Ga₇Se₁₀ (R32) / HSE / calculated Eg (direct): 2.59 eV / calculated fundamental gap including spin–orbit effects: 2.53 eV
Ga₁₂SbAs₂P₉ (P31m) / HSE / calculated Eg (direct): 1.76 eV / calculated fundamental gap including spin–orbit effects: 1.68 eV
Os₂ThP₂ (Pnma) / HSE / calculated Eg (direct): 0.75 eV / calculated fundamental gap including spin–orbit effects: 0.59 eV
Ga₃Si₄S₃ (P3m1) / HSE / calculated Eg (direct): 1.26 eV / calculated fundamental gap including spin–orbit effects: 1.23 eV
InSCl (F4̄3m) / HSE / calculated Eg (direct): 2.93 eV / calculated fundamental gap including spin–orbit effects: 2.91 eV
NbCu₂RbSe₂S₂ (P4̄) / HSE / calculated Eg (direct): 2.66 eV
InAg₃F₆ (P3̄1c) / HSE / calculated Eg (direct): 2.69 eV
ZnGa2SnN4 (Pmn21) / HSE / calculated Eg (direct): 2.11 eV
In₂HgGe₂Si₃As₄ (Cc) / HSE / calculated Eg (direct): 0.88 eV
RbMgAlH6 (P3m1) / r2SCANh / calculated Eg (direct): 3.93 eV / calculated fundamental gap including spin–orbit effects: 3.87 eV / ρ_calc: 1.50 g cm⁻³ / E_compound − E_competing phases: 111 meV/atom
Hf₅Mg₂O₁₂ (P1) / HSE / calculated Eg (direct): 6.15 eV
SnCs₃F₅ (Ibam) / HSE / calculated Eg (direct): 3.05 eV / calculated fundamental gap including spin–orbit effects: 3.05 eV